Simulation summary

Q: What does DFT (r2SCAN) give for chromium at the aluminum position in AlN (μ_tot(q = 0) = 3 μB, μ_tot(q = -1) = 4 μB) (remark: such values missed their lab check)?
A: The energy released on relaxing charge state 0 from the equilibrium geometry of charge state -1 to its own is 0.74 eV, the Huang–Rhys factor S for relaxation in charge state 0 from the geometry of charge state -1 is 9.6, the effective harmonic phonon energy of the q = 0 potential energy curve in the 0/-1 configuration coordinate diagram is 70 meV, the energy released on relaxing charge state -1 from the equilibrium geometry of charge state 0 to its own is 0.74 eV, the Huang–Rhys factor S for relaxation in charge state -1 from the geometry of charge state 0 is 9.9 and the effective harmonic phonon energy of the q = -1 potential energy curve in the 0/-1 configuration coordinate diagram is 66 meV.

Q: What does PBEsol on r2SCAN geometries give for vacancy-mediated migration of iridium in TiAlN2 (I4_1/amd) (alloy with ordered site occupancy, diffusing atom at a N lattice site, forming a pair with a missing N atom) (remark: the same calculation in r2SCAN missed its lab check)?
A: The Q at fixed vacancy concentration is 2.37 eV.

Task: estimate the r2SCAN on r2SCAN+rVV10 geometries result for the reaction Si-O + H2S → Si-SH + H-O of one molecule with one Si-O bond in phosphosilicate glass (P/Si molar ratio 0.125, simulated as Si32P4O74) (attack on Si bonded to 4 O, cleaving one typical 1.62 Å bond to O that bridges 2 Si at 141°) (remark: not checked against measurements; the glass is a bond-switching model).
Answer: E(pre-reaction complex) − E(empty glass) − E(free molecule) 0.78 eV

Task: estimate the hybrid DFT (HSE06) result for a complex of interstitial hydrogen and scandium at the hafnium position in HfZrO4 (Pc) (polar orthorhombic phase, Hf and Zr in alternate (001) planes, charge -1, spin 1/2, about C1 symmetry, nucleus: O with 2 Hf at 2.11 to 2.27 Å and 2 Zr at 2.14 to 2.23 Å, 2.23 Å from the atom with the most spin) (remark: this charge is never the stable one).
Answer: ¹⁷O hyperfine coupling (Axx + Ayy + Azz)/3 -11.6 MHz, anisotropic part b of the ¹⁷O hyperfine interaction (A∥ = a_iso + 2b) -5.89 MHz, Voronoi spin population of the atom 0.055 electrons, s-orbital spin population in the atom's PAW sphere 0.001 electrons and PAW-sphere p spin population of the atom 0.021 electrons

Task: estimate the r2SCAN molecular dynamics result for the recoil ejection of H2O from the surface of free-OH-terminated a-SiO2, reconstructed, then dosed with HCl at 2.8 nm⁻² (centre-of-mass kick of 1.018 eV on H2O away from the surface along its normal, not covalently bonded, O lying 0.83 Å below the highest atom, 1.45 nm² cell, 0 K, single run) (remark: may be off, as the trajectory didn't conserve energy well; a learned potential made the glass).
Answer: H2O kinetic energy perpendicular to the surface at 16.3 fs 0.88 eV, H2O kinetic energy perpendicular to the surface at 32.8 fs 0.84 eV, H2O kinetic energy perpendicular to the surface at 49.3 fs 0.75 eV, H2O kinetic energy perpendicular to the surface at 68.8 fs 0.65 eV, H2O kinetic energy perpendicular to the surface at 88.3 fs 0.56 eV and H2O kinetic energy perpendicular to the surface at 109.3 fs 0.46 eV

Task: estimate the DFT (r2SCAN) result for an O atom (bonded to 1 In, 1 Ga and 1 Zn; 3.70 Å from the defect) at an O vacancy (charge 0; the missing O was bonded to 2 In, 1 Ga and 1 Zn; nearest metals Zn at 1.7 Å, Ga at 1.7 Å, In at 2.4 Å, In at 2.4 Å and Ga at 3.3 Å) in amorphous multicomponent oxide with In, Ga and Zn cations in a mole ratio of 4:1:1 (remark: such values missed their lab check; a learned potential made the glass).
Answer: nuclear quadrupole coupling constant C_Q of ¹⁷O 5.42 MHz and asymmetry parameter η of the electric field gradient tensor 0.65

Q: What does LDA on r2SCAN+rVV10 geometries give for a shorted ZrO2 FeCAP (Pca21 phase, (001) orientation) with RhAl(110) on both sides (8 cation planes thick, CsCl-type RhAl strained to fit the film, abrupt single-domain model, polarization counted from cubic fluorite, polarized from bottom to top, with one O moved from the film's outermost layer into the electrode at the bottom interface, one per 80 Å², neutral cell) (remark: the same calculation in r2SCAN+rVV10 missed its lab check; the moved atom left the layer that it was put in)?
A: The net energy of relocating that O atom into the electrode is 1.11 eV.

Task: estimate the ωB97X-D3(BJ) result for the reactant complex of the gas-phase protolysis Mo((CH3)3CN)2Cl2 + N2H4 → Mo((CH3)3CN)2(NH2NH)Cl + HCl (in the singlet electronic state).
Answer: Mo-Cl internuclear distance for the bond broken in going from reactants to products 2.37 Å, Mayer bond order (MBO) of the Mo–Cl bond cleaved during the reaction 0.87, H-N internuclear distance for the bond broken in going from reactants to products 1.02 Å, Mayer bond order (MBO) of the H–N bond cleaved during the reaction 0.98, separation of the molybdenum and nitrogen atoms between which the reaction forms a bond 2.31 Å and Mayer bond order for the molybdenum–nitrogen bond established in the course of the reaction 0.49

Q: What does hybrid DFT (HSE06) give for an In monovacancy near the interface of Al2O3-capped, As-terminated In0.5Ga0.5As(001) (8.4 Å into the In0.5Ga0.5As from interface 2, the lower As-terminated (001) face of In0.5Ga0.5As against Al2O3, at a site bonded to 4 As, Fermi level at the VBM of In0.5Ga0.5As, against tetragonal In) (remark: one site in one model; the defect moves or rebonds away from this site; not converged with the cell's size; a hybrid's energy for a metal is a doubtful reference; not checked against measurements)?
A: The formation energy for a defect charge of +1 is 2.86 eV.

Task: estimate the optB86b-vdW on r2SCAN geometries result for vacancy-mediated migration of iridium in NiSi (Pnma) (solute Ir substituted for Si plus an Si vacancy as the starting pair, whose minimum-energy configuration has Ir on the Ni site, b < a < c) (remark: not checked against measurements; the host rearranges differently round the pair and the lone vacancy).
Answer: Eb(solute–vacancy), with Eb > 0 for attraction 0.93 eV

Q: What does HSE06 ΔSCF on r2SCAN+rVV10 geometries give for a C atom (in C4H10AlO; bonded to 3 H and C; one of 2 alike) of the adsorbed product of the step O-H* + AlMe2(OiPr) → O-AlMe(OiPr)* + CH4 on (-111)-oriented monoclinic HfO2 with a hydroxylated surface holding 2.3 terminal OH, 2.3 bridged OH and 2.3 H2O per square nanometre (surface coverage 0.76 nm⁻²) (remark: its lab check passed, but had no case like this; the product may have lower forms)?
A: The BE(C 1s) relative to E_vac of the surface prior to adsorption (single-line experimental calibration) is 289.68 eV.

Q: What does DFT (r2SCAN) give for an O atom (of a hydroxyl; neighbours Zn at 1.96 Å (which has 4 O), Ga at 2.11 Å (5 O), Zn at 2.27 Å (5 O); H at 0.974 Å; 0.97 Å from the defect) at interstitial H (charge -1; as a hydroxyl; nearest metals Zn at 2.4 Å, Zn at 2.5 Å, Ga at 2.6 Å, Ga at 2.8 Å and Zn at 3.0 Å) in amorphous Ga-Zn oxide (Ga:Zn = 1:1) (remark: such values missed their lab check; a learned potential made the glass; metals trap two of the electrons; includes a lasting rearrangement of the glass)?
A: The nuclear quadrupole coupling constant C_Q of ¹⁷O is -5.86 MHz and the asymmetry parameter η of the electric field gradient tensor is 0.17.

Task: estimate the r2SCAN-D4/SMD//B3LYP-D4 with no outer waters result for the aqueous conversion of [Ti(C2H3O2)(H2O)5]²⁺ (pentagonal bipyramidal, doublet, ligand bound by 2 carboxyl O) to [Ti(C2H4O2)(OH)(H2O)4]²⁺ (octahedral, doublet, ligand bound by 1 carboxyl O, protonated at carboxyl O) (balanced by liquid water; ligand, in any protonation state: acetate) (remark: not checked against measurements).
Answer: standard Gibbs free energy change at 25 °C 19.1 kJ mol⁻¹

Q: What does transition-state theory on PBEsol with r2SCAN+rVV10's prefactor give for the isolated Mo adatom on Mg(0001) at an A step (square microfacet) (remark: the same calculation in r2SCAN+rVV10 missed its lab check on barriers; the adatom is metastable, as it's lower once it enters or rearranges the surface)?
A: The hopping rate per path for step descent at 25 °C is 76 s⁻¹, the hopping rate per path for step descent at 100 °C is 9300 s⁻¹, the hopping rate per path for step descent at 250 °C is 2.2e+06 s⁻¹ and the hopping rate per path for step descent at 400 °C is 4.7e+07 s⁻¹.

Q: What does LAK on r2SCAN geometries give for Sn-doped GaSb (F-43m, 5.5×10²⁰ cm⁻³, 3.12% of Sb sites substituted) (periodically repeated neutral impurity, at the pure host's r2SCAN+rVV10 lattice constants, SOC not included) (remark: not checked against measurements)?
A: The εv − εF for the undoped host with a jellium background at matched hole concentration is 0.254 eV.

Task: estimate the DD-r2SCAN + one-dimensional multiphonon theory with HSE06 coupling result for magnesium at the aluminum position in corundum (Al2O3) (μ_tot(q = 0) = 1 μB, μ_tot(q = -1) = 0 μB) (remark: from an extrapolated curve; near or past the s-wave limit, so it only shows fast capture; such values missed their lab check badly, and real capture can be far faster).
Answer: hole capture cross-section σp at room temperature via direct multiphonon emission, defect charge q = -1 before capture 2.7e-13 cm²

Q: What does r2SCAN+rVV10//rev-vdW-DF2 give for Si2Cl6* on Si-terminated NiSi2(111) precovered by CH2CHCH2* at 5.2 nm⁻² (supercell area of 1.15 nm²) (remark: the same calculation in rev-vdW-DF2 missed its lab check on clean surfaces; the surface itself rearranges; the layer has a lower arrangement that the search missed; the search may have missed a lower arrangement of the layer)?
A: The adsorption energy (negative values indicate binding) is -0.65 eV and the ΔE_ads relative to the clean surface (positive = weaker adsorption) is -0.14 eV.

Q: What does DFT (r2SCAN) give for an O atom (bonded to 4 In; 2.87 Å from the defect) at an O vacancy (charge +2; the missing O was bonded to 3 In; nearest metals In at 2.3 Å, In at 2.7 Å, In at 2.8 Å, Zn at 2.9 Å and Zn at 3.0 Å) in amorphous In-Zn oxide (In:Zn = 2:1) (remark: such values missed their lab check; a learned potential made the glass; includes a lasting rearrangement of the glass)?
A: The nuclear quadrupole coupling constant C_Q of ¹⁷O is -3.86 MHz and the asymmetry parameter η of the electric field gradient tensor is 0.33.

Task: estimate the LAK on r2SCAN geometries result for an In atom (bonded to 5 O and 1 H; to 5 O without the defect; 2.20 Å from the defect) at interstitial H (charge -1; as H on metal; nearest metals In at 1.9 Å, In at 2.2 Å, Ga at 2.8 Å, Zn at 2.9 Å and In at 2.9 Å) in amorphous In-Ga-Zn oxide (In:Ga:Zn = 3:1:1) (remark: such values missed their lab check, which had only other elements; a learned potential made the glass; usually not the lowest form at this charge).
Answer: quadrupole coupling constant C_Q of ¹¹⁵In -248 MHz

Q: What does transition-state theory on HSE06-D3(BJ)//r2SCAN+rVV10 with a CCSD(T) cluster correction give for the reaction N-SiMe(NMe2)2* + NH3 → N-SiMe(NH2)(NMe2)* + HNMe2 (co-reactant's ligand exchange; following N-H* + SiMe(NMe2)3 → N-SiMe(NMe2)2* + HNMe2; the grafted Si is bonded to one NH of the surface) on β-Si3N4(0001) with 6.0 NH2 and 6.0 NH per nm² (1.50 nm² cell) (remark: r2SCAN+rVV10 missed its lab check on barriers)?
A: The log10 of the reaction rate per free site (s⁻¹) from the gas phase at 1 Torr and 100 °C is -17.3, the log10 of the reaction rate per free site (s⁻¹) from the gas phase at 1 Torr and 200 °C is -13.3, the log10 of the reaction rate per free site (s⁻¹) from the gas phase at 1 Torr and 300 °C is -10.7, the log10 of the reaction rate per free site (s⁻¹) from the gas phase at 1 Torr and 400 °C is -8.8, the log10 k for the surface reaction of the adsorbed reactant (k in s⁻¹, 100 °C) is -12.2 and the log10 k for the surface reaction of the adsorbed reactant (k in s⁻¹, 200 °C) is -7.4.

Q: What does PBEsol ΔSCF on r2SCAN+rVV10 geometries give for a surface Ir atom (bonded to 9 Ir, and to O of the adsorbate; 0.1 Å above the adsorbate-free surface's top heavy atom; one of 5 alike) beside the adsorbed product of the step RuO4 → RuO3* + O* on clean (111) surface of iridium (surface coverage 0.98 nm⁻²) (remark: its lab check passed, but had no case like this; the product may have lower forms)?
A: The Ir 4f7/2 core-level binding energy (CLBE, Fermi-level reference, aligned to one measured peak) is 60.64 eV and the Ir 4f7/2 binding energy shift relative to the substrate peak is -0.17 eV.

Q: What does RPBE//rev-vdW-DF2 give for RhCl3 on the (100) surface of rhodium (remark: the same calculation in rev-vdW-DF2 missed its lab check; a pose with a barely broken bond is lower; some starts fell apart, so it may be short-lived)?
A: The adsorption energy (negative values indicate binding) is -3.51 eV and the formation energy w.r.t. Rh(s) + HCl(g) + H2(g) is -1.29 eV.

Task: estimate the ωB97M-V/C-PCM//B3LYP-D4 result for the aqueous acid etch step on an oxidized W nitride surface (cluster WO2(OH)-NHWO2OH, W-N bond hydrolyzed with H3O⁺) (3 additional explicit water molecules, 1 M etchant, hydrolysis) (remark: this method missed its lab check; the change with temperature is unreliable; the metal has fewer neighbors than in many solids, so may react far more easily than its film; the metal may hold too few waters; ωB97M-V's barriers on metals are below measured ones; forms with a further bridge, which can be much lower, were left out).
Answer: log10 of the per-bond transition state theory rate in s⁻¹ at 80 °C in 1 M etchant 4.9 and log10 of the per-bond transition state theory rate in s⁻¹ at 160 °C in 1 M etchant 6.3

Task: estimate the r2SCAN+rVV10 result for the reaction Ge-Ge + NH3 → Ge-NH2 + H-Ge of one molecule with one Ge-Ge bond in a-GeSe (one typical bond, r = 2.64 Å, attacked Ge with CN_Se = 2 and CN_Ge = 1, leaving Ge with CN_Se = 2 and CN_Ge = 2, leaving-atom angles to the bond 109°/111°/131°) (remark: not checked against measurements; a learned potential made the glass; includes a lasting rearrangement of the glass).
Answer: E(pre-reaction complex) − E(empty glass) − E(free molecule) 0.37 eV